Compound & Space group & Functional & Remark & Theoretical band gap [eV] \\
\hline
Au$_{3}$Ba$_{8}$IrO$_{16}$Sr$_{2}$ & Pmm2 & HSE06 & - & 2.00 \\
Ag$_{8}$Al$_{8}$Cd$_{15}$S$_{32}$Sn & I$\bar{4}$ & HSEsol & - & 1.46 \\
Pr(OH)3 & P63/m & HSE06 & 4f levels left out & 5.41 \\
In$_{4}$Mg$_{7}$ & P$\bar{6}$m2 & r²SCAN & - & 0.00 \\
BaAu2Se2 & I41/amd & HSE06 & - & 2.32 \\
normal spinel Al$_{2}$MgO$_{4}$ & - & HSE06 & - & 7.21 \\
CaMgGe & Pnma & G0W0 with spin-orbit coupling & - & 0.49 \\
AgAlTe$_{4}$Zn$_{2}$ & I$\bar{4}$ & G0W0 with spin-orbit coupling & - & 1.92 \\